Task: estimate the PBEsol+SOC result for In2PtSr in Cmcm.
Answer: phonon energy ħω below which 50% of the resistivity ρ(77 K) arises 9.7 meV

Q: What does r2SCAN+rVV10 give for CdK4As2 in R-3m (at T = 300 K)?
A: The cubic-to-harmonic force ratio in percent at classical thermal displacements is 27, the four-phonon percentage of the total scattering rate of heat-carrying phonons is 10 and the percentage of κ_lat carried by phonon coherences is 9.

Q: What does r2SCAN+rVV10 give for B2S2O9 in C2?
A: The highest phonon frequency ω_max is 1456 cm^-1, the highest Γ-point LO phonon wavenumber is 1456 cm^-1, the phonon band center is 634 cm^-1, the ΘD from the first moment of the phonon DOS is 1216 K, the max. phononic bandgap width is 55 cm^-1 and the E_ZPE is 117.9 meV atom⁻¹.

Q: What does r²SCAN give for PdBaGe3 in I4mm?
A: The rms electron speed at EF is 0.78 ×10⁶ m/s, the Allen–Dynes logarithmically averaged phonon energy is 13 meV, the Allen–Dynes root-mean-square phonon frequency ω2 is 15 meV, the λ⟨ω²⟩ is 110 meV², the median phonon energy weighted by α²F(ω)/ω is 14 meV and the energy of the highest-frequency phonon mode is 26 meV.

Q: What does r²SCAN give for Ba3Al2F12 in Pnnm?
A: The optical permittivity ε_opt is 2.28, the ε0 − ε∞ is 7.96, the index of refraction (n) is 1.51, the birefringence δ is 0.004, the sub-bandgap reflectance is 0.041 and the αel is 17.0 Å³ per formula unit.

Task: estimate the r2SCAN+SOC result for Sn3Se2S2 in C2/m (remark: The undoped crystal's own electrons and holes change the coefficient by 10 μV/K or more up to 10¹⁸ per cm³ at 600 K and up to 10¹⁹ at 900 K, and the second set's often at heavier doping and lower temperature too. Those values, of which some even have their sign reversed, hang on the gap, and on giving electrons and holes the same relaxation time. r2SCAN usually makes a gap too narrow. HSE06 gives these bands a gap of 0.94 eV).
Answer: undoped conductivity σ divided by scattering time τ at room temperature 1.9e-05 ×10¹⁸ per Ω m s, undoped conductivity σ divided by scattering time τ at 600 K 0.017 ×10¹⁸ per Ω m s and undoped conductivity σ divided by scattering time τ at 900 K 0.21 ×10¹⁸ per Ω m s

Q: What does r²SCAN give for BaB5O7F3 in Cmc21?
A: The frequency of the strongest Raman-active phonon is 143 cm^-1, the area percentage of the strongest Raman peak is 10, the scattering efficiency of the strongest Raman-active phonon is 5.8 ×10⁻⁹ per cm per sr, the total Raman scattering efficiency is 58 ×10⁻⁹ per cm per sr and the average electronic dielectric constant is 2.32.

Q: What does r²SCAN give for PdZnMgO4 in Imma (at T = 300 K)?
A: The 50% quantile of the κL-weighted phonon frequency distribution is 68 cm^-1 and the 90% quantile of the κL-weighted phonon frequency distribution is 198 cm^-1.

Q: What does r2SCAN+rVV10 give for In2CdSe4 in I-42m (at T = 600 K)?
A: The median mean free path Λ of thermal energy carriers is 22 nm, the v_median of heat-carrying phonons is 1.6 km s⁻¹ and the median relaxation time τ of the heat carriers is 13 ps.

Task: estimate the r²SCAN result for Y3ONSe2 in C2/m.
Answer: square root of the per-axis mean-square displacement (MSD) of Y at 0 K 0.037 angstrom, square root of the per-axis mean-square displacement (MSD) of O at 0 K 0.055 angstrom, square root of the per-axis mean-square displacement (MSD) of N at 0 K 0.055 angstrom and square root of the per-axis mean-square displacement (MSD) of Se at 0 K 0.042 angstrom

Task: estimate the r²SCAN result for CuPt-ordered GaInP2 in R3m (at T = 600 K).
Answer: κL,a 18 W/m-K, lattice thermal conductivity along the b axis 18 W/m-K and LTC along the c-axis 17 W/m-K

Task: estimate the HSE06+SOC result for hole transport in LiRbSO4 in P21/c (remark: The holes are so heavy that they may hop rather than move in bands, which the calculation assumes).
Answer: maximum S²σ/τ at room temperature 4.8 ×10¹⁰ W/(m K² s), maximum S²σ/τ at 600 K 5.2 ×10¹⁰ W/(m K² s) and maximum S²σ/τ at 900 K 4.6 ×10¹⁰ W/(m K² s)

Task: estimate the r2SCAN+SOC result for holes in Mg4TeSe3 in R3m.
Answer: S (300 K, doping 1e+18 cm⁻³) 452 μV K⁻¹, S (300 K, doping 1e+19 cm⁻³) 254 μV K⁻¹, S (300 K, doping 1e+20 cm⁻³) 71 μV K⁻¹ and S (300 K, doping 1e+21 cm⁻³) 22 μV K⁻¹

Task: estimate the HSE06+SOC result for electron carriers in PdMgY2O6 in P21/c.
Answer: maximum S²σ/τ at room temperature 13 ×10¹⁰ W/(m K² s), maximum S²σ/τ at 600 K 23 ×10¹⁰ W/(m K² s) and maximum S²σ/τ at 900 K 26 ×10¹⁰ W/(m K² s)

Task: estimate the r2SCAN+SOC result for electron carriers in ScBi3S6 in P21/m (remark: The undoped crystal's own electrons and holes change the coefficient by 10 μV/K or more up to 10¹⁹ per cm³ at 900 K, and the second set's often at heavier doping and lower temperature too. Those values hang on the gap, and on giving electrons and holes the same relaxation time. r2SCAN usually makes a gap too narrow. HSE06 gives these bands a gap of 1.07 eV).
Answer: maximum S²σ/τ at room temperature 4.8 ×10¹⁰ W/(m K² s), maximum S²σ/τ at 600 K 9.5 ×10¹⁰ W/(m K² s) and maximum S²σ/τ at 900 K 12 ×10¹⁰ W/(m K² s)

Task: estimate the r2SCAN+rVV10 and r2SCAN result for Sn2SeS in Pmc21 (remark: signs depend on the cell's orientation).
Answer: piezoelectric modulus d15 -3.0 pC/N, piezoelectric modulus d24 2.6 pC/N, piezoelectric modulus d31 -1.6 pC/N, piezoelectric modulus d32 13.1 pC/N and piezoelectric modulus d33 -16.0 pC/N